Formula & System & Functional & Remark & Fermi level above the amorphous InGaZnO$_4$ VBM at which charge states 0 and -1 have equal formation energy [eV] & Fermi level above the amorphous InGaZnO$_4$ VBM at which charge states -1 and -2 have equal formation energy [eV] \\
\hline
interstitial-type O defect near the boundary of non-crystalline SiO$_2$ on non-crystalline InGaZnO$_4$ & 1.6 Å into the amorphous SiO2 from interface 2, bonded to 2 O at charge +2, bonded to 2 Si at charge -2 & TASK & one site in one model; a metastable level in HSE06; the defect moves or rebonds away from this site; not converged with the cell's size; the same calculation in HSE06 missed its lab check & 1.06 & 1.02 \\